* clean monoclinic HfO2(001), ordered monolayer of the carboxylic acid C8H8O2 (R-COOH → RCOO* + H*, R = benzyl, H* on a surface anion), 3.79 molecules per nm², 2 per cell: rev-vdW-DF2 (remark: not checked against measurements; the surface may rebuild to a lower form; includes a rearrangement of the surface) reaction energy per molecule relative to the uncoated surface and gas-phase molecules (negative = favorable) -2.79 eV, area-normalised energy of reaction between the uncoated substrate and the vapour (negative when exothermic) -10.6 eV/nm²
* amorphous InGaZnO4 with a surface OH density of 6.9 nm⁻², band of the umbrella of SiH3 bonded to O (mixed with the antisymmetric deformation of SiH3 bonded to O; one mode per cell) at the reacting site before the step O-H* + O-SiH3* → (O)2SiH2* + H2 (earlier: SiH3(NiPr2) binds at O-H and loses NiPr2 as HNiPr2), 1.2 nm² cell: rev-vdW-DF2 (remark: not checked against measurements; one small patch, and a learned potential made the glass) IR intensity per cell with the field normal to the surface 23 km/mol
* cubic Y2O3, Ca_Y-F_O complex, charge 0, on the Y site with 6 O at 2.28 Å: r2SCAN meta-GGA mean Bader charge on 2 O atoms at 2.4 Å from the defect centre -1.46 e, mean Bader charge on 2 O atoms at 2.8 Å from the defect centre -1.46 e, QTAIM charge of a single Y atom 2.8 Å away from the defect centre 2.21 e, QTAIM charge of a single Y atom 2.9 Å away from the defect centre 2.19 e, QTAIM charge of a single Y atom 3.2 Å away from the defect centre 2.20 e, mean Bader charge on 3 O atoms at 3.5 Å from the defect centre -1.47 e
* c-Si, Bi_Si-Si_i complex, net spin 1 μB at charge 0 and 0 μB at charge -1: HISS (remark: it has rearranged away from the named sites; this method missed its lab check) (0/-1) charge transition level above the VBM 1.16 eV, (0/-1) charge transition level below the CBM 0.26 eV
* cyclo[CCHCHCHCH] adsorbed on Si-terminated MnP-type RhSi(011) (axes b < a < c) precovered with 12.6 Si per nm², 1.58 nm² cell: r2SCAN+rVV10//rev-vdW-DF2 (remark: the same calculation in rev-vdW-DF2 missed its lab check on clean surfaces; the surface itself rearranges; the search may have missed a lower arrangement of the layer) formation energy relative to CH4(g) and H2(g) 5.91 eV, shift in adsorption energy vs. the clean surface (positive if weaker) -0.30 eV
* Ga_Si defect near the interface of SiO2 with the polar faces of GaN, 1.3 Å into the amorphous SiO2 from interface 2, the N face, (000-1), of GaN against SiO2, at a site bonded to 1 N + 3 O: HSE06 hybrid DFT (remark: one site in one model; a metastable level; this method missed its lab check; includes rebonding) ε_vert(0→-1) − E_VBM(GaN) 2.62 eV, lattice relaxation energy following the vertical 0 → -1 transition 1.91 eV, mass-weighted atomic displacement on charge capture or emission, ΔQ (0/-1) 10.8 amu^½ Å
* hexagonal La2O3, Ge_La-N_O complex, charge +1, spin 1/2, on the O site with 4 La at a mean 2.39 Å, about C1 symmetry, nucleus: La with 6 O at 2.35 to 2.75 Å and 1 N at 2.61 Å, 2.61 Å from the atom with the most spin: PBEsol on HSE06 geometries (remark: this charge is never the stable one; the isotropic part lacks core polarization) ¹³⁹La isotropic hyperfine coupling constant -3.72 MHz, b(¹³⁹La) (A∥ = a_iso + 2b) 8.22 MHz
* fully OH-capped 4H-SiC(0001) surface, one OH per topmost Si, ordered monolayer of the silanetriol C11H26O3Si (O-H* + R-Si(OH)3 → O-Si(OH)2R* + H2O, R = undecyl), 4.88 molecules per nm², 2 per cell: rev-vdW-DF2 (remark: this kind of calculation missed its lab check; on the hexagonally stacked one of this polytype's two terraces; such changes were mostly too negative; the silanes aren't cross-linked; the uncoated slab has two close forms, which differ in work function) work function shift ΔΦ on coating (vacuum-level step, excluding band bending) 0.64 eV